DFT results

We ran DFT (PBEsol) on the (001) surface of V4AgS8 (space group I-4m2) (14.4 Å film) and found that its specific surface energy is 0.28 J/m2.
When the (100) surface of FeSO4 (space group Pmn21) (5.9 Å film) is calculated with GAM (remark: not the ground state), the valence band maximum below the vacuum level is 5.11 eV.
We ran HSE12 on the YMn2Si2 (1 0 0) surface (space group I4/mmm, #139) (film thickness 5.8 Å) (remark: doubtful) and found that its WF is 4.00 eV.
We ran rev-vdW-DF2 on Ag9Cu (space group P4/m) (remark: doubtful: the k-mesh, or the interpolation on it, may be too coarse) and found that its electronic DOS in a window of about ±0.2 eV centered on the Fermi energy is 0.267 states/eV per atom.
When the (110) surface of Zr4NbPd3 (space group P4/mmm) (12.0 Å film) is calculated with DFT (PBEsol), the WF is 3.92 eV.
We ran r2SCAN meta-GGA on the Ba2CaSeO6 (1 1 0) surface (space group Fm-3m, #225) (film thickness 11.5 Å) and found that its theoretical smallest valence-to-conduction band gap at the same k-point is 2.417 eV.
We ran DFT (PBEsol) on Ba3CaSn2Sb4 (space group C2, #5) and found that its electronic DOS in a window of about ±0.4 eV centered on the Fermi energy is 0.447 states/eV per atom and its energy relative to the composition-weighted average of Ba2SnSb2 and Ca2SnSb2 in their Immm forms is 21.36 meV atom⁻¹.
We ran HSE06 hybrid DFT on the Sr3In4Ge2 (1 1 0) surface (space group C2/m, #12) (film thickness 12.9 Å) and found that its electronic DOS in a window of about ±0.2 eV centered on the Fermi energy is 0.182 states/eV per atom.
We ran HSE06 hybrid DFT on the (100) surface of Mg2ZnO3 (space group Cmc21) (9.8 Å film) and found that its valence band maximum below the vacuum level is 6.48 eV.
When CaIn2Bi2 (space group P63/mmc, #194) is calculated with DFT (PBEsol), the unit-cell edge length a is 4.585 Å and the lattice parameter c is 18.43 Å.
We ran r2SCAN meta-GGA on Ta2NbCo9 (space group R-3m, #166) and found that its frequency of the lowest Γ-point optical mode (negative values denote imaginary frequencies) is 114.7 cm^-1.
When SrLaCoH6 (space group F-43m, #216) is calculated with r2SCAN meta-GGA (remark: doubtful), the largest local magnetic moment (spin contribution) is 1.464 μ_B.
We ran PET-MAD-S 1.6 (machine-learned potential) on a neutral missing phosphorus atom (site 8 of 8) in Ta3W2Mo3P8 (space group Pm, #6) (relative to the pure elements, supercell of 32 atoms) and found that its E_form is 3.03 eV.
We ran DFT (PBEsol) on bromine replacing silicon in C40 CrSi2 (1 out of 18) (remark: doubtful: the moment doesn't fit the electron count, so bands are partly filled on this k-mesh) and found that its total magnetic moment per cell is 1.148 μ_B and its largest local magnetic moment (spin contribution) is 0.282 μ_B.
When Pd2Cu3 (space group C2/m, #12) is calculated with DFT (PBEsol), the electronic DOS in a window of about ±0.4 eV centered on the Fermi energy is 0.441 states/eV per atom.
When the (001) surface of AuSn2 (space group C2/c) (6.4 Å film) is calculated with HISS (remark: doubtful), the electronic DOS in a window of about ±0.2 eV centered on the Fermi energy is 0.477 states/eV per atom.
When Y3Ga2Ge2 (space group C2/m, #12) is calculated with WC, the atomic volume is 21.6 Å^3/atom.
When the TaTi2SiC4 (11-20) surface (space group P3m1, #156) (film thickness 4.9 Å) is calculated with AM05, the electronic DOS in a window of about ±0.2 eV centered on the Fermi energy is 0.198 states/eV per atom.
We ran DFT-LDA on a (100) film of Zr4N5 (about 11 Å thick, with O for the outermost N) and found that its WF is 1.61 eV.
We ran r2SCAN meta-GGA on MgAgSn (space group I4/mmm, #139) (remark: doubtful: the k-mesh, or the interpolation on it, may be too coarse) and found that its unit-cell edge length a is 3.208 Å and its lattice parameter c is 25.16 Å.
We ran DFT (PBEsol) on a neutral missing manganese atom in MnPt7 (space group I4/mmm, #139) (32-atom supercell) and found that its electronic DOS in a window of about ±0.4 eV centered on the Fermi energy is 1.109 states/eV per atom, its spin polarisation near the Fermi level is 1.90 % and its largest local magnetic moment (spin contribution) is 3.992 μ_B.
We ran r2SCAN meta-GGA on MgV5Ru6 (space group Immm, #71) and found that its atomic volume is 13.4 Å^3/atom.
When the LiSbS (1 0 0) surface (space group P21/m, #11) (film thickness 8.8 Å) is calculated with HSEsol, the theoretical band gap is 1.05 eV.
When ScGaAl8N10 (space group Cm, #8) is calculated with LAK (remark: doubtful: it includes the strain energy of another functional's geometry), the energy relative to the composition-weighted average of GaAl4N5 and ScAl4N5 in their Imm2 forms is 3.472 meV atom⁻¹.